Calculated properties

Formula  Case  Method  Remark  log10 of an upper bound on the high-pressure-limit rate coefficient in cm³ molecule⁻¹ s⁻¹ at 100 °C  log10 of an upper bound on the high-pressure-limit rate coefficient in cm³ molecule⁻¹ s⁻¹ at 200 °C  log10 of an upper bound on the high-pressure-limit rate coefficient in cm³ molecule⁻¹ s⁻¹ at 300 °C  log10 of an upper bound on the high-pressure-limit rate coefficient in cm³ molecule⁻¹ s⁻¹ at 400 °C
ligand-exchange pathway from HfH2(CH3O)2 + BH3 to HfH3(CH3O) + BH2OCH3 in the gas phase  -  collision-limit rate theory on CCSD(T)//ωB97X-D3(BJ)  not checked against measurements; no saddle was found, and the real rate may be far lower; the pair may be trapped as a complex  -17.8  -16.0  -14.8  -13.9
gas-phase Co(acac)2 + CH3OH ⟶ Co(CH3O)(acac) + H(acac)  Hacac: acetylacetone (enol), acac: acetylacetonate  collision-limit rate theory on r2SCAN-D4//ωB97X-D3(BJ)  the same calculation in ωB97M-V missed its lab check on rates; no saddle was found, and the real rate may be far lower  -22.5  -19.3  -17.1  -15.7